Simulation summary

Q: What does r2SCAN+rVV10 give for the reaction PH* → P* + H* (decomposition of an adsorbed fragment; the group's H moves to a surface Ge atom that is two bonds from its site) bridging the two atoms of one dimer (Ge and Ge) on otherwise unpassivated Ge(001)-(2×1) (2.56 nm² cell) (remark: other bonds change too; the surface rearranged as it relaxed)?
A: The H-Ge bond length of the newly formed bond in the product is 1.53 Å.